* Ti6Nb2PdPt3 in No. 107: DFT-PBEsol (remark: doubtful: the cell and its end members may not have kept one structure) formation energy referenced to the P4/mmm phases of Ti3NbPd2 and Ti3NbPt2 -7.049 meV/atom